Calculations on a Zn atom (neighbours O at 1.93, 1.97, 2.03 and 2.05 Å; nearest metal Zn at 2.99 Å) in amorphous InGaZnO4 of low density (4.75 g/cm³) (defect-free, quenched sample 1) with LAK ΔSCF on r2SCAN geometries (remark: not checked against measurements; a learned potential made the glass) yield a core-electron binding energy shift ΔCEBE of Zn 2p from the Zn mean in the defect-free film of -0.51 eV.
Calculations on a Zn atom (bonded to 4 O at 1.88 to 2.16 Å; 6.1 Å into the amorphous InGaZnO4 from the interface) in a stack of a-HfO2-coated a-InGaZnO4 with PBEsol ΔSCF on HSE06 geometries (remark: atoms' shifts narrowly missed their lab check; one small model of the interface) yield an EB − ⟨EB⟩ for Zn 2p (average taken inside the amorphous InGaZnO4) of 0.33 eV, a ΔEB(Zn 2p, initial state) relative to the amorphous InGaZnO4 interior mean of 0.57 eV and a ΔBE(Zn 2p) from final-state screening (vs. a-InGaZnO4 interior average) of -0.24 eV.
Calculations on a Zn atom (neighbours O at 1.90, 1.93, 1.94 and 2.05 Å; nearest metal Zn at 2.81 Å; 3.14 Å from the defect) at interstitial H (charge +1; as a hydroxyl; nearest metals Zn at 2.3 Å, Zn at 2.5 Å, In at 2.7 Å, Zn at 2.7 Å and In at 2.9 Å) in amorphous In-Zn oxide (In:Zn = 1:1) with r2SCAN ΔSCF (remark: not checked against measurements; a learned potential made the glass; includes a lasting rearrangement of the glass; without the cell's charged background, about 0.2 eV higher per unit of positive charge) yield a core-electron binding energy shift ΔCEBE of Zn 2p from the Zn mean in the defect-free film of 0.20 eV.
With r2SCAN ΔSCF, we obtain for a Zn atom (neighbours O at 1.94, 1.97, 2.15 and 2.43 Å; H at 1.66 Å; nearest metal Zn at 2.97 Å; 1.66 Å from the defect) at an O vacancy holding one H (charge -1; as H on metal; the missing O was bonded to 1 In, 1 Ga and 1 Zn; nearest metals In at 2.0 Å, Zn at 2.1 Å, Ga at 2.6 Å, Ga at 3.2 Å and Zn at 3.5 Å) in amorphous In-Ga-Zn-O (In:Ga:Zn = 1:2:1) (remark: not checked against measurements; a learned potential made the glass; metals trap two of the electrons, and in HSE06 such forms are almost never as stable as charge +1; includes a lasting rearrangement of the glass; without the cell's charged background, about 0.2 eV higher per unit of positive charge) a core-electron binding energy shift ΔCEBE of Zn 2p from the Zn mean in the defect-free film of 0.22 eV.
With LAK ΔSCF on r2SCAN geometries, we obtain for the metal atom (of those within 4 Å) whose 1s level changes most at an O vacancy (charge +2) in amorphous In-Zn-O with In:Zn = 1:5 (remark: not checked against measurements; a learned potential made the glass; without the cell's charged background, about 0.2 eV higher per unit of positive charge; some sites include a lasting rearrangement of the glass) a site-averaged Zn 2p CLS (7 Zn sites, site BE minus mean Zn BE in the defect-free film) of 0.53 eV, a Zn 2p BE shift vs. the defect-free film's Zn mean (lowest of 7 Zn sites) of -0.08 eV and a Zn 2p core-level binding energy shift relative to the Zn average in the defect-free film (maximum over 7 sites where the atom is Zn) of 0.89 eV.
With PBEsol ΔSCF on r2SCAN geometries, we obtain for Zn-site Os in zincite (ZnO) (charge +2, atom: Zn with 3 O at 1.90 Å, 5.3 Å from the defect) (remark: such values missed their lab check, which had only other elements; less sure, as charge may have moved towards the hole) a Zn 2p core-level shift (CLS) referenced to the ideal bulk crystal of 1.32 eV.
Calculations on a Zn atom (neighbours O at 1.88, 1.91 and 2.00 Å; H at 1.80 Å; nearest metal In at 3.05 Å; 1.8 Å from the defect) at an O vacancy holding two H (charge +2; as one H on metal and a hydroxyl; the missing O was bonded to 1 In, 1 Ga and 2 Zn; nearest metals In at 2.0 Å, Zn at 2.2 Å, Zn at 2.4 Å, Ga at 2.6 Å and Zn at 3.5 Å) in amorphous In-Ga-Zn-O (In:Ga:Zn = 1:1:2) with r2SCAN ΔSCF (remark: not checked against measurements; a learned potential made the glass; includes a lasting rearrangement of the glass; without the cell's charged background, about 0.2 eV higher per unit of positive charge) yield a core-electron binding energy shift ΔCEBE of Zn 2p from the Zn mean in the defect-free film of 0.50 eV.
Calculations on a Zn atom (neighbours O at 2.01, 2.03, 2.12 and 2.25 Å; H at 1.71 Å; nearest metal Zn at 2.88 Å; 1.71 Å from the defect) at an O vacancy holding two H (charge 0; as two H on metals; the missing O was bonded to 2 In and 2 Zn; nearest metals In at 2.1 Å, Zn at 2.2 Å, Zn at 2.3 Å, In at 2.3 Å and Zn at 3.3 Å) in amorphous In-Zn-O with In:Zn = 2:1 with LAK ΔSCF on r2SCAN geometries (remark: not checked against measurements; a learned potential made the glass) yield a core-electron binding energy shift ΔCEBE of Zn 2p from the Zn mean in the defect-free film of 0.05 eV.
With r2SCAN ΔSCF, we obtain for a Zn atom (neighbours O at 1.89, 1.90 and 2.33 Å; H at 1.66 Å; nearest metal Zn at 2.60 Å; 1.66 Å from the defect) at an O vacancy holding one H (charge -1; as H on metal; the missing O was bonded to 1 In and 3 Zn; nearest metals Zn at 1.9 Å, Zn at 2.0 Å, Zn at 2.1 Å, In at 2.1 Å and Zn at 3.0 Å) in amorphous In-Zn-O with In:Zn = 1:3 (remark: not checked against measurements; a learned potential made the glass; it may ionize in a larger cell; metals trap two of the electrons, and in HSE06 such forms are almost never as stable as charge +1; without the cell's charged background, about 0.2 eV higher per unit of positive charge) a core-electron binding energy shift ΔCEBE of Zn 2p from the Zn mean in the defect-free film of 0.62 eV.
With r2SCAN ΔSCF, we obtain for a Zn atom (neighbours O at 1.95, 2.03, 2.09, 2.09 and 2.21 Å; nearest metal Zn at 2.67 Å; 2.82 Å from the defect) at interstitial H (charge +1; as a hydroxyl; nearest metals Zn at 2.4 Å, Zn at 2.5 Å, Zn at 2.6 Å, Zn at 2.8 Å and Zn at 2.9 Å) in amorphous In-Ga-Zn-O (In:Ga:Zn = 1:3:6) (remark: not checked against measurements; a learned potential made the glass; includes a lasting rearrangement of the glass; without the cell's charged background, about 0.2 eV higher per unit of positive charge) a core-electron binding energy shift ΔCEBE of Zn 2p from the Zn mean in the defect-free film of -0.25 eV.
Calculations on a Zn atom (neighbours O at 1.90, 1.95, 1.95 and 2.06 Å; nearest metal In at 2.99 Å) in amorphous In-Ga-Zn-O (In:Ga:Zn = 5:1:3) (sample 3, generated by quenching, no defect introduced) with LAK ΔSCF on r2SCAN geometries (remark: not checked against measurements; a learned potential made the glass) yield a core-electron binding energy shift ΔCEBE of Zn 2p from the Zn mean in the defect-free film of -0.14 eV.
Calculations on a Zn atom (neighbours O at 1.91, 2.03 and 2.13 Å; H at 1.63 Å; nearest metal Zn at 2.93 Å; 1.63 Å from the defect) at interstitial H (charge -1; as H on metal; nearest metals Zn at 1.6 Å, Zn at 2.0 Å, Zn at 2.5 Å, Zn at 2.7 Å and Zn at 3.1 Å) in amorphous In-Ga-Zn-O (In:Ga:Zn = 1:1:4) with LAK ΔSCF on r2SCAN geometries (remark: not checked against measurements; a learned potential made the glass; usually not the lowest form at this charge; without the cell's charged background, about 0.2 eV higher per unit of positive charge) yield a core-electron binding energy shift ΔCEBE of Zn 2p from the Zn mean in the defect-free film of 0.02 eV.
Calculations on a Zn atom (bonded to 4 O at 1.95 to 2.06 Å; 3.2 Å from the defect's centre; 1.8 Å into the amorphous InGaZn4O7 from the interface) at an O vacancy with added 2 H (charge +4; 1.2 Å into the amorphous InGaZn4O7 from the interface) in a stack of a-HfO2-coated a-InGaZn4O7 with r2SCAN ΔSCF on HSE06 geometries (remark: atoms' shifts narrowly missed their lab check; one small model of the interface; includes a wider rearrangement of the stack; the passivant doesn't stay bonded at the defect) yield a Zn 2p core-level shift relative to the same atom in the defect-free structure of 0.78 eV.
Calculations on a Zn atom (neighbours O at 1.98, 2.06, 2.09 and 2.19 Å; H at 1.81 Å; nearest metal In at 3.15 Å; 1.81 Å from the defect) at interstitial H (charge -1; as H on metal; nearest metals Zn at 1.8 Å, In at 1.9 Å, Ga at 2.9 Å, Zn at 3.1 Å and In at 3.1 Å) in amorphous In-Ga-Zn-O (In:Ga:Zn = 3:2:1) with LAK ΔSCF on r2SCAN geometries (remark: not checked against measurements; a learned potential made the glass; usually not the lowest form at this charge; without the cell's charged background, about 0.2 eV higher per unit of positive charge) yield a core-electron binding energy shift ΔCEBE of Zn 2p from the Zn mean in the defect-free film of -0.15 eV.
Calculations on a defect pair of Al-site Zn and an O-site vacancy in α-Al2O3 (charge +1, atom: Zn with 5 O at 1.91 to 2.10 Å, part of the defect) with HSE06 ΔSCF on r2SCAN geometries (remark: such values missed their lab check, which had only other elements) yield a ΔEB(Zn 2p) relative to Zn_Al (q = -1) of 1.55 eV.
With LAK ΔSCF on r2SCAN geometries, we obtain for a Zn atom (neighbours O at 1.88, 2.02 and 2.27 Å; H at 1.57 Å; nearest metal Zn at 3.11 Å; 1.57 Å from the defect) at an O vacancy holding two H (charge 0; as two H on metals; the missing O was bonded to 1 Ga and 3 Zn; nearest metals Ga at 1.8 Å, Zn at 2.0 Å, Zn at 2.2 Å, Zn at 2.2 Å and Ga at 3.0 Å) in amorphous In-Ga-Zn oxide (In:Ga:Zn = 1:3:2) (remark: not checked against measurements; a learned potential made the glass) a core-electron binding energy shift ΔCEBE of Zn 2p from the Zn mean in the defect-free film of 0.19 eV.